{"formula": "Cu9Ag2Ca", "sg": "C2/m", "case": "neutral Ag monovacancy, 36-atom simulation cell", "xc": "r²SCAN", "electronic DOS in a window of about ±0.4 eV centered on the Fermi energy [states/eV per atom]": 0.320}
{"formula": "Cr8V", "sg": "I4/mmm", "xc": "r²SCAN", "electronic DOS in a window of about ±0.4 eV centered on the Fermi energy [states/eV per atom]": 0.575}
{"formula": "AgAuZr2", "sg": "P4mm", "case": "neutral Zr antisite on the Au site, 32-atom supercell, elemental reference states", "xc": "PET-MAD-S 1.6 (machine-learned potential)", "E_f [eV]": 2.02}
{"formula": "Al8Ir2Ti", "sg": "Immm", "case": "Au at the Ir position, 1 of 6 replaced", "xc": "HSE", "ΔE_sub [eV]": 1.69}
{"formula": "GaAu2Sb (110)", "sg": "I-42d", "case": "11.2 Å thick film", "xc": "HSE", "remark": "doubtful: the cells may differ in a second way, such as a distortion that only some of them made, so their differences needn't come from the stated change", "work function φ [eV]": 4.65}
{"formula": "Ga6AuRu5 (001)", "sg": "Immm", "case": "19.1 Å thick film", "xc": "GGA-PBEsol", "surface energy σ [J/m²]": 1.96}
{"formula": "InAgSTe (010)", "sg": "Cc", "case": "4.3 Å thick film", "xc": "MS1", "remark": "doubtful: it includes the strain energy of another functional's geometry", "surface energy σ [J/m²]": 0.26}
{"formula": "A15 Nb3Al", "sg": "Pm-3n", "case": "Bi substituting for Nb, 1 in 24", "xc": "GGA-PBEsol", "electronic DOS in a window of about ±0.4 eV centered on the Fermi energy [states/eV per atom]": 1.015}
{"formula": "SmCa4B3O10", "sg": "Cm", "case": "neutral B monovacancy (site 1 of 2), 36-atom supercell, elemental reference states", "xc": "MACE-MPA-0 (machine-learned potential)", "E_f [eV]": 8.31}
{"formula": "Pb3MgZnSn3S8", "sg": "Cm", "xc": "GGA-PBEsol", "volume per atom [A^3/atom]": 22.5}
{"formula": "NiZr4Ge", "sg": "I422", "case": "neutral C at an interstitial site, 24-atom supercell, elemental reference states", "xc": "r²SCAN", "E_f [eV]": -0.48}
{"formula": "Ru2Sc3Mg", "sg": "P4/mmm", "case": "Pt at the Ru position, 1 of 8 replaced", "xc": "r²SCAN", "a-axis lattice constant [angstrom]": 3.237, "lattice constant c [angstrom]": 10.86, "average distance from the dopant site to its 8 nearest neighbors [angstrom]": 2.804, "change in average atomic volume [%]": 0.419}
{"formula": "Zn5CdSSe5", "sg": "P3m1", "case": "In at the Zn position (site 1 of 5), 1 of 15 replaced", "xc": "r²SCAN", "remark": "doubtful: the moment doesn't fit the electron count, so bands are partly filled on this k-mesh", "calculated largest eigenvalue gap in the neighborhood of the Fermi level [eV]": 1.304, "calculated E_gap (HOMO-LUMO) [eV]": 0.000}
{"formula": "SnTe3", "sg": "P4/mmm", "case": "In at the Sn position, 1 of 8 replaced", "xc": "WC", "remark": "doubtful: it includes the strain energy of another functional's geometry", "ΔE_sub [eV]": 0.06}
{"formula": "SnCuTi2", "sg": "P4/mmm", "case": "neutral Sn antisite on the Ti site, 32-atom simulation cell", "xc": "HSE", "electronic DOS in a window of about ±0.4 eV centered on the Fermi energy [states/eV per atom]": 0.604}
{"formula": "GaInNAs (010)", "sg": "Cm", "case": "7.4 Å thick film", "xc": "HSE", "calculated E_gap [eV]": 0.56}
{"formula": "SnPdAu2", "sg": "I-4m2", "case": "Ag at the Pd position, 1 of 8 replaced", "xc": "GGA-PBEsol", "ΔE_sub [eV]": 0.53}
{"formula": "silver indium disulfide (AgInS2)", "sg": "Pmn21", "xc": "GGA-PBEsol", "enthalpy of formation [eV atom⁻¹]": -0.37}
{"formula": "CoCaSi (100)", "sg": "P4/nmm", "case": "5.8 Å thick film", "xc": "LDA", "electronic DOS in a window of about ±0.2 eV centered on the Fermi energy [states/eV per atom]": 0.710}
{"formula": "distrontium stannate (Sr2SnO4)", "sg": "P42/ncm", "case": "Au at the Sn position, 1 of 4 replaced", "xc": "r²SCAN", "ΔE_sub [eV]": 6.32}
{"formula": "Li3LaAs2", "sg": "P-3m1", "xc": "LDA", "remark": "doubtful: it includes the strain energy of another functional's geometry", "enthalpy of formation [eV atom⁻¹]": -1.05}
{"formula": "Pd2Te2SeS", "case": "B substituting for Se in a sheet, 1 in 4", "xc": "optB88-vdW", "remark": "doubtful", "work function φ [eV]": 6.18}
{"formula": "Ga6AuCu5Mn6", "sg": "P-62m", "case": "intermediate pair", "xc": "GGA-PBEsol", "electronic DOS in a window of about ±0.4 eV centered on the Fermi energy [states/eV per atom]": 0.580, "spin polarization near the Fermi level [%]": -31.95, "cell spin magnetic moment [μ_B]": 35.42, "maximum atom-resolved spin moment [μ_B]": 3.065, "pairwise interaction energy ΔE_int (positive = repulsive) [eV]": 0.040}
{"formula": "hexagonal gadolinium sesquioxide", "case": "N at the O position (6-fold site), 1 of 18 replaced", "xc": "HSE", "remark": "doubtful", "calculated largest eigenvalue gap in the neighborhood of the Fermi level [eV]": 2.521, "calculated E_gap (HOMO-LUMO) [eV]": 1.717, "cell spin magnetic moment [μ_B]": 83, "maximum atom-resolved spin moment [μ_B]": 6.844, "expt.": "undoped Gd2O3 (bixbyite, Ia-3): band gap 5.3 eV"}